AgIn$_2$NiBiSb (space group C2), under 8 GPa | GGA-PBEsol | DOS within ~0.2 eV of E$_F$: 0.435 states/eV per atom
W$_3$Ru (space group Pm$\bar{3}$n), constrained to the Ta$_3$Ru lattice | GGA-PBEsol | DOS within ~0.2 eV of E$_F$: 1.166 states/eV per atom
CrB-type ZrSi | OFR2 | DOS within ~0.2 eV of E$_F$: 0.280 states/eV per atom
SrMgTiPt$_2$ (space group I$\bar{4}$m2) | optB86b-vdW | DOS within ~0.2 eV of E$_F$: 0.906 states/eV per atom
ScPt$_2$Al$_3$ (space group P6/mmm) | GGA-PBEsol | DOS within ~0.2 eV of E$_F$: 0.433 states/eV per atom | Hill-averaged shear modulus G$_H$: 73.61 GPa | E$_{VRH}$: 188.9 GPa | elastic tensor component C$_{11}$: 213.7 GPa | elastic tensor component C$_{12}$: 90.74 GPa | elastic tensor component C$_{13}$: 96.48 GPa
TaZrMn$_4$ (space group F$\bar{4}$3m) | GGA-PBEsol | DOS within ~0.2 eV of E$_F$: 1.274 states/eV per atom | spin polarisation in the vicinity of the Fermi level: 16.21 % | Hill-averaged shear modulus G$_H$: 61.40 GPa | E$_{VRH}$: 168.9 GPa | elastic tensor component C$_{11}$: 309.2 GPa | elastic tensor component C$_{12}$: 185.1 GPa
Sn$_2$Cd$_3$Se$_2$Te$_3$ (space group R3m), constrained to the Sn$_2$Ge$_3$Se$_2$Te$_3$ lattice | GGA-PBEsol | DOS within ~0.2 eV of E$_F$: 0.184 states/eV per atom
Nb$_5$Pb (space group Cmmm) | HSE | DOS within ~0.2 eV of E$_F$: 0.613 states/eV per atom
HfGe$_2$ (space group Cmcm), biaxially strained by -1.5% in the (001) plane | HSE | DOS within ~0.2 eV of E$_F$: 0.257 states/eV per atom | strain energy: 5.183 meV per atom | average in-plane stress (tensile positive): -3.175 GPa
TaWSe3S (space group Pm), +0.75% biaxial strain in the (001) plane | r2SCAN+D3(BJ) | DOS within ~0.2 eV of E$_F$: 0.449 states/eV per atom | strain energy: 1.780 meV per atom | average in-plane stress (tensile positive): 1.813 GPa
TiRh$_2$Al$_3$ (space group P4/mmm), biaxially strained by -0.75% in the (001) plane | HISS | DOS within ~0.2 eV of E$_F$: 0.283 states/eV per atom | strain energy: 1.624 meV per atom | average in-plane stress (tensile positive): -2.292 GPa
Sr$_3$Al$_2$SnGe (space group Imm2) | r2SCAN+SOC | DOS within ~0.2 eV of E$_F$: 0.271 states/eV per atom
TaZnAl$_2$ (space group P4/mmm) | r²SCAN | DOS within ~0.2 eV of E$_F$: 0.381 states/eV per atom | avg. Fermi velocity v$_F$: 6.843 10⁵ m/s | orientationally averaged unscreened plasma frequency: 6.185 eV | ab-plane unscreened plasma frequency: 6.111 eV | ħω_p,c: 6.332 eV | direction-averaged ρλ: 10.69 10⁻¹⁶ Ω m²
TiMo$_2$Se$_6$ (space group P3m1), biaxially strained by -1% in the (0001) plane | r2SCAN+D3(BJ) | DOS within ~0.2 eV of E$_F$: 0.140 states/eV per atom | strain energy: 2.721 meV per atom | average in-plane stress (tensile positive): -2.151 GPa
Zr$_2$PdNi$_3$Al$_2$ (space group P3m1) | OFR2 | DOS within ~0.2 eV of E$_F$: 0.663 states/eV per atom
alpha-Ti (space group P63/mmc), +3.6% shear strain between [0001] and [11-20] | HSE03 | DOS within ~0.2 eV of E$_F$: 0.685 states/eV per atom | avg. Fermi velocity v$_F$: 3.703 10⁵ m/s | strain energy: 4.669 meV per atom | σ$_{shear}$: 2.316 GPa
InGa$_3$Sb$_3$As (space group P3m1) | LDA | DOS within ~0.2 eV of E$_F$: 0.060 states/eV per atom
MgCdPt$_2$In$_2$ (space group P$\bar{4}$m2), biaxially strained by +2% in the (001) plane | GGA-PBEsol | DOS within ~0.2 eV of E$_F$: 0.422 states/eV per atom | average in-plane stress (tensile positive): 2.339 GPa
V$_2$In (space group I4/mmm), -1.5% uniaxial deformation along [001] | r²SCAN | DOS within ~0.2 eV of E$_F$: 0.646 states/eV per atom | avg. Fermi velocity v$_F$: 3.734 10⁵ m/s | orientationally averaged unscreened plasma frequency: 4.166 eV | ab-plane unscreened plasma frequency: 4.872 eV | ħω_p,c: 2.145 eV | direction-averaged ρλ: 12.08 10⁻¹⁶ Ω m²
InAl$_3$N$_2$As$_2$ (space group P3m1), under 5 GPa | r²SCAN | DOS within ~0.2 eV of E$_F$: 0.053 states/eV per atom
LiNiAl$_2$ (space group Fm$\bar{3}$m) | GGA-PBEsol | DOS within ~0.2 eV of E$_F$: 0.251 states/eV per atom | avg. Fermi velocity v$_F$: 9.197 10⁵ m/s | orientationally averaged unscreened plasma frequency: 6.823 eV | direction-averaged ρλ: 9.999 10⁻¹⁶ Ω m²
ordered Sn$_{0.3}$Si$_{0.7}$ (space group I$\bar{4}$m2), biaxially strained by -1% in the (001) plane | HSE12s | DOS within ~0.2 eV of E$_F$: 0.079 states/eV per atom | strain energy: 2.176 meV per atom | average in-plane stress (tensile positive): -1.469 GPa
SiWO$_5$ (space group Amm2) | GGA-PBEsol | DOS within ~0.2 eV of E$_F$: 0.150 states/eV per atom
Y$_2$Ir$_2$Cu (space group Immm) | LDA | DOS within ~0.2 eV of E$_F$: 0.591 states/eV per atom
Ti$_3$NbCN$_3$ (space group P4mm) | GGA-PBEsol | DOS within ~0.2 eV of E$_F$: 0.380 states/eV per atom | Hill-averaged shear modulus G$_H$: 199.7 GPa | E$_{VRH}$: 490.8 GPa | elastic tensor component C$_{11}$: 555.4 GPa | elastic tensor component C$_{12}$: 220.5 GPa | elastic tensor component C$_{13}$: 127.5 GPa
CaNiZn$_4$ (space group P$\bar{6}$m2) | optPBE-vdW | DOS within ~0.2 eV of E$_F$: 0.512 states/eV per atom
NbNi$_4$Ga (space group C2/m), biaxially strained by +1% in the (010) plane | LDA | DOS within ~0.2 eV of E$_F$: 0.724 states/eV per atom
Al5N2P2As (space group R3m) | optB88-vdW | DOS within ~0.2 eV of E$_F$: 0.041 states/eV per atom
Nb$_2$Ti$_2$C$_3$ (space group R3m), constrained to the Nb$_2$V$_2$C$_3$ lattice | GGA-PBEsol | DOS within ~0.2 eV of E$_F$: 0.449 states/eV per atom
Pd7Ir (space group Fm-3m) | optB86b-vdW+SOC | DOS within ~0.2 eV of E$_F$: 1.703 states/eV per atom
ScZrPd$_6$ (space group P4/mmm) | GGA-PBEsol | DOS within ~0.2 eV of E$_F$: 0.372 states/eV per atom | Hill-averaged shear modulus G$_H$: 84.75 GPa | E$_{VRH}$: 220.2 GPa | elastic tensor component C$_{11}$: 313.0 GPa | elastic tensor component C$_{12}$: 90.45 GPa | elastic tensor component C$_{13}$: 144.1 GPa
ZnSm$_2$Y (space group P4mm) | HISS | DOS within ~0.2 eV of E$_F$: 0.613 states/eV per atom | spin polarisation in the vicinity of the Fermi level: -2.12 % | maximum atom-resolved spin moment: 6.357 μB